1. monoclinic In₂GaAsPSb (Cm, No. 8), shear strain of +3.38% between the [100] and [010] directions: PBEsol energy relative to the unstrained structure 2.213 meV atom⁻¹, σ_shear 0.772 GPa
2. tetragonal Mn₂CoAl (P4mm, No. 99): PBEsol (remark: doubtful) lowest zone-center optical phonon frequency (negative if imaginary) 213.1 1/cm
3. cubic KAg₃TiSe₄ (P4̄3m, No. 215): GAM bulk modulus K 22 GPa
4. Ta2NbMoP4 (Pmm2): WC N(E) within ~0.2 eV of E_F 0.355 states/eV per atom